Calculated properties

| Compound | Symmetry | System | Theory | Remark | Result |
|---|---|---|---|---|---|
| MnCl2·H2O | Pnma, #62 | interchange of one Cl atom and one O atom, charge: 0 | r²SCAN+U+rVV10 | ends as another defect, in which an exchanged atom lies far from the site that it was given | formation energy of a pair of neighbouring anti-site defects 1.26 eV |
| ScMn2Ga5 | I4/mmm | (103) surface, ending in half a plane of Ga over half a plane of Sc, half a plane of Ga and Mn | r²SCAN | - | γ_surf 1.39 J m-2 |
| Ga4Y2Sr6O15 | C2, #5 | F_O center, 4c site (0.07, 0.64, 0.69) | r²SCAN with HSE06 band edges | - | (+1/−1) transition level above the valence band 4.08 eV; (+1/−1) transition level below the conduction band 1.15 eV |
| ScBi3Se6 | P2_1/m, #11 | (001)-oriented surface, Se-terminated, with Se, Bi and Bi beneath | r²SCAN+rVV10 | - | change in distance of the outermost Se atoms from the slab midplane on relaxation -0.12 Å |
| La3InO3 | C2/m | (100) surface, ending in O over O and La | r²SCAN | - | isotropic surface stress f (tensile positive) 0.5 N/m |
| Au0.5Nb0.5 | Im-3m, #229 | substitutionally disordered alloy | r²SCAN | The cell didn't keep the structure that is given, since its atoms lie 0.33 Å (rms) from their sites and it was strained by 9%, so its values are those of a distorted form | volume per atom 17.7 Å³/atom |
| zinc-blende ZnSe | - | V_Zn-N_Se complex | r²SCAN | N_Se–v_Zn can rearrange into a lower defect | metastable (−1/−2) double acceptor level above the valence band 0.41 eV |
| ordered Sr0.8Ca0.2O | I4/m, #87 | Pm_Ca center, in the growth limit that most favours this defect | r²SCAN with HSE06 band edges | further charges may be stable | formation energy with the Fermi level at midgap -1.86 eV |
| AuAgTeSe3 | P2_1/m, #11 | I_Se center, 4f site at (0.06, 0.01, 0.29), at the chemical potential limit giving the lowest defect formation energy | r²SCAN+rVV10 with HSE06 band edges | further charges may be stable | E_f(q = +1, EF = E_VBM) 1.42 eV; E_f(q = 0, EF = E_VBM) 1.62 eV |
| LaSbTe | P4/nmm, #129 | (100)-oriented surface, LaSbTe-terminated, with LaSbTe beneath | r²SCAN+rVV10 | - | change in distance of the outermost La atoms from the slab midplane on relaxation -0.24 Å; change in distance of the outermost Sb atoms from the slab midplane on relaxation -0.05 Å; change in distance of the outermost Te atoms from the slab midplane on relaxation 0.25 Å |
| Zn2SeS | P-4m2 | Se on Zn's site | DD-RSH-CAM | further charges may be stable | (+2/+1) double donor level above the valence band 0.47 eV; (+2/+1) double donor level below the conduction band 2.91 eV; (+1/0) donor level above the valence band 0.89 eV; (+1/0) donor level below the conduction band 2.49 eV; (0/−2) transition level above the valence band 2.44 eV; (0/−2) transition level below the conduction band 0.94 eV |
| Hf2ZrPt4Sb4 | I-42m | C on Sb's site, site 4e at 0 0 0.27 | r²SCAN with HSE06 band edges | - | zero-phonon line (ZPL) for electron capture at q = 0 0.81 eV; structural relaxation energy after a defect of charge 0 captures an electron 0.28 eV; mean phonon energy ħω for electron capture at q = 0 12 meV; HR factor S, lower limit (e⁻ capture, charge state 0) 23.5; classical barrier for nonradiative electron capture in the 0 charge state 0.24 eV; peak photon energy emitted if electron capture by the 0 charge state is radiative 0.52 eV |